Calculated properties

| compound | space group | theory | remark | energy of mixing from Nb2TiSnS8 and Ta2TiSnS8 in the P-1 structure [meV/atom] |
|---|---|---|---|---|
| TaNbTiSnS8 | P-1 | r2SCAN+D3(BJ) | doubtful: the cell and its end members may not have kept one structure | -1.698 |